Simulation summary

NbCu2 in I4/mmm, tetragonal / MACE-MPA-0 (machine-learned potential) / Hill-averaged shear modulus GH 48.11 GPa / modulus of elasticity (Hill average) 129.6 GPa / elastic constant C11 174.0 GPa / elastic constant C12 120.9 GPa / elastic constant C13 123.7 GPa / elastic constant C33 186.0 GPa